{"compound": "Ag5ZnIn", "space_group": "P4/mmm, tetragonal", "system": "point defect Sn_{In}, 1 out of 4", "method": "HSE03", "density of states within about 0.4 eV of the Fermi energy [states/eV per atom]": 0.311}
{"compound": "RhPt3Zn4", "space_group": "P4/mmm, tetragonal", "system": "point defect Mg_{Zn}, 1 out of 16", "method": "HSE06", "density of states within about 0.4 eV of the Fermi energy [states/eV per atom]": 0.165}
{"compound": "Pd3Al", "space_group": "I4/mcm", "system": "Ge substituting for Al, 1 in 8", "method": "r2SCAN", "density of states within about 0.4 eV of the Fermi energy [states/eV per atom]": 0.499}
{"compound": "Mg6VCrO8", "space_group": "P4/mmm, tetragonal", "method": "HSE06", "density of states within about 0.4 eV of the Fermi energy [states/eV per atom]": 0.006, "maximum local spin moment [Bohr magnetons]": 3.373}